Simulation summary

* InGaZnO4 with an amorphous structure, O atom (bonded to 1 In and 2 Ga; 1.95 Å from the defect) at interstitial H (charge -1; as a hydroxyl; nearest metals Zn at 2.4 Å, Zn at 2.5 Å, Ga at 2.5 Å, Ga at 2.5 Å and In at 2.8 Å): r2SCAN (remark: such values missed their lab check; a learned potential made the glass; metals trap two of the electrons, and in HSE06 such forms are almost never as stable as charge +1) ¹⁷O quadrupole coupling C_Q (eQV_zz/h) 4.72 MHz, EFG asymmetry parameter η 0.24